Calculated properties

Y4Po3Te (space group Pm-3m)
functional: optB88-vdW
N(E) within ~0.2 eV of EF: 0.649 states/eV per atom

Co2Pt2Rh3 (space group R3m)
functional: r²SCAN
N(E) within ~0.2 eV of EF: 1.195 states/eV per atom
spin polarization near the Fermi level: -15.16 %
maximum site-projected spin moment: 2.144 μB

ScZr2Rh4Zn (space group R-3m)
functional: r²SCAN
formation energy per atom: -0.90 eV/atom

Ag3BiSe4 (space group Pc)
functional: vdW-DF3-opt2
theoretical band gap: 0.00 eV